First-principles data

Within DFT-r2SCAN, Sb on Al's site at the prismatic stacking fault on (11-20) in AlN (space group P63mc) (with a shift of 1/2[1-101], charge 0) (remark: not checked against measurements) is found to have a segregation energy at the site closest to the fault plane (negative = bound) of -1.582 eV.

Within RPBE on rescaled rev-vdW-DF2 geometries, N substituting for one Si atom in the outermost atomic layer of Si-terminated PtSi(011) (axes b < a < c, N relaxes off the site) (remark: the same calculation in rev-vdW-DF2 missed its lab check on pure metals; reference state: a whole plane shifted sideways, so it may depend on the slab's size) is found to have a segregation energy ΔE_seg referenced to a like site 5.1 Å beneath the surface (negative values favour this site) of -0.60 eV.

Within r²SCAN (VASP), one Se atom replacing one Si atom at the (3,1)-type single Shockley SF on (0001) in SiC (space group P63mc) (4H polytype, Zhdanov numbers counted towards the Si face, charge 0) (remark: not checked against measurements; a lower structure may be missing) is found to have a stacking-fault segregation energy (site closest to the fault plane, bulk k-site reference, negative if favorable) of 0.136 eV and a minimum segregation energy over sites near the fault (with respect to the cubic site in the bulk, negative for attraction) of -0.070 eV.

Within DFT-r2SCAN, interstitial F at the I2 stacking fault on (0001) in Ru (space group P63/mmc) (remark: not checked against measurements) is found to have an E_seg at the most favorable fault site, negative for attraction to the fault of -1.762 eV.

S substituting for O at an IDB*-type inversion domain boundary on (10-10) in ZnO (space group P63mc) (charge 0) was studied in DFT-r2SCAN (remark: not checked against measurements), where its segregation energy at the site closest to the fault plane (negative = bound) equals 0.059 eV and its segregation energy at the lowest-energy site near the fault (negative = bound) equals -0.007 eV.

Sn on P's site at the antiphase boundary on (110) in InP (space group F-43m) (after sliding sideways from the ideal structure, charge -1) was studied in DFT-r2SCAN (remark: not checked against measurements; the reference site may not be converged), where its segregation energy at the site closest to the fault plane (negative = bound) equals -0.607 eV.

Zr_Ga at the (111) CTB in GaSb (space group F-43m) (a rotation twin, charge +1) was studied in HSE06 on r²SCAN geometries (remark: not checked against measurements), where its dopant segregation energy at the site closest to the fault plane, taken from the side of the polar fault with the lower dopant energy, negative values meaning segregation is favored equals -0.088 eV.

Within HSE06 on r²SCAN geometries, Ga-site In at the (11-20) prism-plane stacking fault in GaN (space group P63mc) (with a shift of 1/2[1-101], charge 0) (remark: not checked against measurements) is found to have a segregation energy at the site closest to the fault plane (negative = bound) of -0.105 eV.

Within BEEF-vdW on rescaled rev-vdW-DF2 geometries, substitutional As on the Rh site 0.8 Å below the Si-terminated (011) surface of MnP-type RhSi (axes b < a < c, As relaxes off the site) (remark: the same calculation in rev-vdW-DF2 missed its lab check on pure metals; metastable, as the impurity lies lower away from the site; reference state: a whole plane shifted sideways, so it may depend on the slab's size) is found to have a segregation energy ΔE_seg referenced to a like site 3.3 Å beneath the surface (negative values favour this site) of -1.25 eV.

Within RPBE on r²SCAN geometries, cadmium on the copper sublattice at the γus configuration for (111) slip by 1/6[11-2] in Cu (space group Fm-3m) (remark: not checked against measurements) is found to have a segregation energy at the site closest to the fault plane (negative = bound) of -0.088 eV.

N replacing Si at a stacking fault with (0001) fault plane in TaSi2 (space group P6222) (with a shift of 1/6[2-1-10]) was studied in PBEsol on r²SCAN geometries (remark: not checked against measurements; the reference site may not be converged; a lower structure may be missing), where its segregation energy at the site closest to the fault plane (negative = bound) equals -0.076 eV and its segregation energy at the lowest-energy site near the fault (negative = bound) equals -0.761 eV.

Within RPBE on r²SCAN geometries, Zr on Ti's site at the coherent twin boundary through the cations on (111) in TiN (space group Fm-3m) (remark: not checked against measurements) is found to have a segregation energy at the site closest to the fault plane (negative = bound) of -0.306 eV.